| Formula | Space group | Case | Method | Remark | Result |
|---|---|---|---|---|---|
| PtSc6Te2 | P31m | neutral Te vacancy, 27-atom cell | DFT (r2SCAN) | - | average nearest-neighbor outward relaxation at the defect site 0.025 Å; max. displacement of host atoms 0.195 Å |
| ordered Sn0.25Ge0.25Si0.5O2 | P2 | neutral O vacancy (site 1 of 4), 24-atom cell | hybrid DFT (HSE06) | - | average nearest-neighbor outward relaxation at the defect site -0.051 Å; max. displacement of host atoms 0.363 Å |
| In2Ga3P3S3 | Pm | neutral S vacancy (2-fold site), 33-atom cell | DFT (r2SCAN) | - | average nearest-neighbor outward relaxation at the defect site -0.365 Å; max. displacement of host atoms 0.431 Å |
| SnGe6Si | Cm | neutral Ge vacancy (site 10 of 12), 48-atom cell | DFT (r2SCAN) | - | average nearest-neighbor outward relaxation at the defect site -0.427 Å; max. displacement of host atoms 0.494 Å |
| HgAg2GeS2Se2 | C2 | neutral antisite Se on the S sublattice, 32-atom cell | hybrid DFT (HSE06) | - | average nearest-neighbor outward relaxation at the defect site 0.098 Å; max. displacement of host atoms 0.185 Å |
| ordered Ta2.5Nb0.5Rh | P-4m2 | neutral antisite Ta on the Rh sublattice, 32-atom cell | DFT (r2SCAN) | - | average nearest-neighbor outward relaxation at the defect site 0.005 Å; max. displacement of host atoms 0.020 Å |
| Mo4Ge3Si5 | P4mm | neutral Si vacancy (site 5 of 5), 48-atom cell | DFT (r2SCAN) | - | average nearest-neighbor outward relaxation at the defect site -0.009 Å; max. displacement of host atoms 0.154 Å |
| AlSbSe4 | C2/m | neutral Al vacancy, 36-atom cell | r2SCAN+D3(BJ) | - | average nearest-neighbor outward relaxation at the defect site -0.198 Å; max. displacement of host atoms 0.618 Å |
| ordered Sc0.5In0.25Ga0.25N | Pmmm | neutral In vacancy, 32-atom cell | DFT (r2SCAN) | - | average nearest-neighbor outward relaxation at the defect site 0.117 Å; max. displacement of host atoms 0.137 Å |
| Al4B3P3As4 | R3m | neutral As vacancy (site 3 of 4), 56-atom cell | DFT (r2SCAN) | doubtful: the result may have an error that comes from the set-up or the analysis | average nearest-neighbor outward relaxation at the defect site 0.248 Å |
| Cs2AsTe3 | P21/c | neutral As vacancy, 24-atom cell | DFT (r2SCAN) | - | average nearest-neighbor outward relaxation at the defect site -0.312 Å; max. displacement of host atoms 1.171 Å |
| Mn4WV3 | Pmmm | neutral antisite Mn on the vanadium sublattice (14-fold site), 32-atom cell | DFT (r2SCAN) | doubtful | average nearest-neighbor outward relaxation at the defect site 0.011 Å; max. displacement of host atoms 0.058 Å |